{"formula": "dissociation step *CH₃OH → *CH₃ + *OH on the (110) facet of Mo", "xc": "r2SCAN+rVV10//rev-vdW-DF2", "remark": "not checked against measurements", "reaction energy for separately adsorbed reactants and products [eV]": -2.18}
{"formula": "the reaction Mo((CH3)3CN)2(N(CH3)2)2(NH)* + H* → Mo((CH3)3CN)2(N(CH3)2)(NH)* + HN(CH3)2* on Mo/N-terminated β-Mo2N(001)", "xc": "r2SCAN+rVV10//rev-vdW-DF2", "remark": "this method puts whole depositions too far uphill; the program warned about an electronic state", "reaction energy for separately adsorbed reactants and products [eV]": -1.53}